Calculated properties

Within r2SCAN+rVV10, hexagonal Ti(0001)/monoclinic Ba2TiO4(10-1) is found to have a shortest distance across the interface of 1.98 Å and an interfacial dipole shift of 3.05 eV.
Within r2SCAN+rVV10, tetragonal In(101)/rhombohedral B6As(10-11) is found to have a shortest distance across the interface of 2.26 Å and an interfacial dipole shift of -1.82 eV.
a film of amorphous Si0.6Al0.4O0.72N0.72 on 4H-SiC was studied in r2SCAN with hybrid band edges (remark: a learned potential made the glass; this method failed a lab check: barrier for electrons), where its conduction band offset (insulator relative to the semiconductor) equals 1.79 eV.
cubic Ag(100)/cubic KMgF3(100) was studied in r2SCAN+rVV10 (remark: this method failed a lab check: work of separation), where its work of separation per unit area equals 0.545 J/m2.
Within r2SCAN+rVV10 with HSE06 band edges, a film of cubic CuS2(110) on cubic Li2Te(110), lattice match 2 (remark: this method failed a lab check: a barrier's change between two metals on one substrate) is found to have a Φ_Bn of 1.91 eV and a Φ_Bp of 1.01 eV.
a film of cubic Pt(111) on monoclinic Nb2O5(100) was studied in r2SCAN+rVV10 with HSE06 band edges (remark: this method failed a lab check: a barrier's change between two metals on one substrate), where its Φ_Bn equals 0.814 eV and its Φ_Bp equals 3.29 eV.
CdSe0.3125Te0.6875/InSb on CdSe0.3125Te0.6875(110) was studied in HSE06 + SOC (remark: this method failed a lab check: barrier for electrons), where its barrier height for electrons going from the first layer to the second layer equals 0.00432 eV.
Within DD-r2SCANH, monoclinic BeB12N2 in C2/c, monoclinic is found to have a calculated electronic band gap of 3.6 eV.
the monoclinic ordered In0.8Ga0.2N (001) surface in P21, monoclinic was studied in DFT (r2SCAN), where its surface energy per unit area equals 1.6 J/m2.
the tetragonal SrLiNaSiO4 (100) surface in I-4, tetragonal was studied in DFT (r2SCAN), where its surface energy per unit area equals 0.8 J/m2.
the junction between β-(Al0.125Ga0.875)2O3 and β-(Al0.75Ga0.25)2O3 (substrate: β-Al1.25Ga0.75O3(010)) was studied in a dielectric-dependent hybrid + SOC, where its barrier height for electrons going from the first layer to the second layer equals 1.31 eV, its calculated bandgap of the first layer equals 5.50 eV and its calculated bandgap of the second layer equals 7.00 eV.
cubic Fe(110)/orthorhombic CaZrO3(001), lattice match 2 was studied in r2SCAN+rVV10, where its shortest distance across the interface equals 2.03 Å and its interfacial dipole shift equals 2.45 eV.
Within r2SCAN+rVV10 with HSE06 band edges, tetragonal ZrO2(001) covered by cubic RbMnF3(100) is found to have a barrier height for holes going from the film to the substrate of 1.49 eV and a barrier height for electrons going from the substrate to the film of 1.28 eV.
monolayer ZrSe2 stacked on monolayer MoTeS was studied in r2SCAN+rVV10 with HSE06 band edges, where its barrier height for electrons going from the bottom layer to the top layer equals -0.168 eV.
the junction between LaScO3 and Sr0.5Pb0.5Sn0.5Ge0.5O3 (substrate: LaScO3(001)) was studied in a dielectric-dependent hybrid + SOC, where its barrier height for holes going from the first layer to the second layer equals -0.410 eV, its calculated bandgap of the first layer equals 6.17 eV and its calculated bandgap of the second layer equals 2.38 eV.
Within r2SCAN+rVV10, cubic CsCl(110)/cubic C(110) is found to have a work of separation per unit area of 0.295 J/m2, a shortest distance across the interface of 3.39 Å and an interfacial dipole shift of -0.526 eV.